Computed values

Task: estimate the optB88-vdW//rev-vdW-DF2 result for an adsorbate layer of CH<sub>3</sub>C on Ni<sub>2</sub>Al<sub>3</sub>(10-11) with Al termination (A = 1.21 nm²) (remark: not checked against measurements).
Answer: adlayer formation energy per adsorbate at 0.8/nm², with gaseous CH<sub>4</sub> and H<sub>2</sub> as reference states 0.88 eV, adlayer formation energy per adsorbate at 4.1/nm², with gaseous CH<sub>4</sub> and H<sub>2</sub> as reference states 1.05 eV, adlayer formation energy per adsorbate at 5.0/nm², with gaseous CH<sub>4</sub> and H<sub>2</sub> as reference states 1.28 eV, adlayer formation energy per adsorbate at 5.8/nm², with gaseous CH<sub>4</sub> and H<sub>2</sub> as reference states 1.45 eV and adlayer formation energy per adsorbate at 8.3/nm², with gaseous CH<sub>4</sub> and H<sub>2</sub> as reference states 1.87 eV

Q: What does RPBE//rev-vdW-DF2 give for an adlayer of hfac on Al/Cu-terminated θ-CuAl2(101) (1.88 nm² cell, hfac: hexafluoroacetylacetonate) (remark: not checked against measurements; at best metastable in rev-vdW-DF2)?
A: The integral formation energy per adsorbate at 3.2 nm⁻² coverage, vs. H<sub>2</sub>O(g), CH<sub>4</sub>(g), HF(g) and H<sub>2</sub>(g) is 11.80 eV.

Q: What does r2SCAN+rVV10//rev-vdW-DF2 give for an adlayer of atomic B on Rh(100) (1.16 nm² cell) (remark: the surface itself rearranges; may be far too high, as forms that rebuild the surface were set aside)?
A: The adlayer formation energy per adsorbate at 23.2/nm², with gaseous BH<sub>3</sub> and H<sub>2</sub> as reference states is -1.60 eV.

Task: estimate the RPBE//rev-vdW-DF2 result for atomic P adlayer on Al-terminated NiAl(100) (A = 1.0 nm²) (remark: not checked against measurements).
Answer: adlayer formation energy per adsorbate at 1.0/nm², with gaseous PH<sub>3</sub> and H<sub>2</sub> as reference states -1.74 eV, adlayer formation energy per adsorbate at 4.0/nm², with gaseous PH<sub>3</sub> and H<sub>2</sub> as reference states -1.44 eV, adlayer formation energy per adsorbate at 6.0/nm², with gaseous PH<sub>3</sub> and H<sub>2</sub> as reference states -1.06 eV, adlayer formation energy per adsorbate at 10.0/nm², with gaseous PH<sub>3</sub> and H<sub>2</sub> as reference states -0.59 eV, adlayer formation energy per adsorbate at 12.1/nm², with gaseous PH<sub>3</sub> and H<sub>2</sub> as reference states -0.45 eV and adlayer formation energy per adsorbate at 13.1/nm², with gaseous PH<sub>3</sub> and H<sub>2</sub> as reference states -0.35 eV

Q: What does RPBE//rev-vdW-DF2 give for N* on Al/Cu-terminated η2-CuAl(001) (b < c < a) (A = 1.23 nm²) (remark: not checked against measurements)?
A: The ΔE<sub>f</sub> per adsorbate at 0.8 nm^-2 vs. N<sub>2</sub>(g), mean is -0.03 eV.

Q: What does r2SCAN+rVV10//rev-vdW-DF2 give for atomic Si adlayer on Ir(100) (A = 1.19 nm²) (remark: at best metastable in rev-vdW-DF2)?
A: The adlayer formation energy per adsorbate at 13.4/nm², with gaseous SiH<sub>4</sub> and H<sub>2</sub> as reference states is -1.44 eV.

Task: estimate the RPBE//rev-vdW-DF2 result for a layer of adsorbed CH on Al-terminated D0₂₃-ZrAl<sub>3</sub>(110) (A = 1.47 nm²) (remark: not checked against measurements; lies above a mixture of thinner and denser layers in rev-vdW-DF2).
Answer: adlayer formation energy per adsorbate at 2.0/nm², with gaseous CH<sub>4</sub> and H<sub>2</sub> as reference states 1.70 eV